Task: estimate the DFT-r2SCAN result for an In_Sn center in cassiterite (O2Sn) (defect charge of -1).
Answer: distance between In and its 2 nearest O neighbours 2.12 Å, In–O bond-stretching force constant (2 nearest O neighbours) 6.7 eV/Å², d(In–O) for the 3rd–6th nearest O atoms 2.15 Å and k_stretch(In–O) for the 3rd–6th nearest O 5.8 eV/Å²

Task: estimate the DFT-r2SCAN result for ZnInGaO4 (R3m) (ordered model).
Answer: distance between In and its 6 nearest O neighbours 2.19 Å and In–O bond-stretching force constant (6 nearest O neighbours) 4.3 eV/Å²